Calculated properties

crystal	case	functional	remark	BE(Hf 4f7/2) relative to E$_{vac}$ of the surface prior to adsorption (single-line experimental calibration) [eV]
bare monoclinic HfO2(001)	surface Hf atom (bonded to 6 O; 0.9 Å below the adsorbate-free surface's top heavy atom) beside reacted iPrOH (split into C3H7O (on Hf) and H (on O)), coverage 0.95 per nm²	HSE06 ΔSCF on r²SCAN+rVV10 geometries	its lab check passed, but had no case like this; the surface is metastable, as it has a lower form; its calibration, in a metal, may not carry over; other products may be lower; less sure for a transition metal in a compound	22.20